According to r2SCAN, an O atom (of a hydroxyl; neighbours Zn at 2.19 Å (which has 4 O), In at 2.20 Å (5 O), In at 2.28 Å (6 O); H at 0.971 Å; 0.97 Å from the defect) at an O vacancy holding two H (charge +2; as one H on metal and a hydroxyl; the missing O was bonded to 1 In and 2 Ga; nearest metals Ga at 1.7 Å, In at 2.2 Å, Ga at 2.5 Å, Zn at 3.0 Å and Ga at 3.5 Å) in amorphous InGaZnO4 of low density (5.53 g/cm³) (remark: not checked against measurements; a learned potential made the glass; without the cell's charged background, about 0.2 eV higher per unit of positive charge; with the core hole its sign may differ) has an initial-state O 1s binding-energy shift (relative to its element's mean in the defect-free film) of 1.26 eV and an initial-state O 1s binding-energy shift (relative to the same atom without the defect) of 1.73 eV.